{"formula": "cubic LiIrPtAl", "sg": "No. 216", "xc": "DFT (r2SCAN)", "phonon-limited resistivity at 300 K along the most conductive direction (r2SCAN) [μΩ·cm]": 2.33, "r2SCAN electrical resistivity anisotropy ratio (max/min)": 1, "ρph(77 K) from Ziman's formula with r2SCAN [μΩ·cm]": 0.37, "r2SCAN phonon-limited TCR at 300 K [% per K]": 0.38, "electron transport lifetime τtr at 300 K (Drude model, r2SCAN) [fs]": 37.6, "Drude plasma frequency calculated with r2SCAN [eV]": 7.47}
{"formula": "orthorhombic LaCu3Al2", "sg": "No. 65", "xc": "DFT (r2SCAN)", "phonon-limited resistivity at 300 K along the most conductive direction (r2SCAN) [μΩ·cm]": 13.98, "r2SCAN electrical resistivity anisotropy ratio (max/min)": 1.34, "ρph(77 K) from Ziman's formula with r2SCAN [μΩ·cm]": 2.43, "r2SCAN phonon-limited TCR at 300 K [% per K]": 0.367, "electron transport lifetime τtr at 300 K (Drude model, r2SCAN) [fs]": 12.3, "Drude plasma frequency calculated with r2SCAN [eV]": 4.99}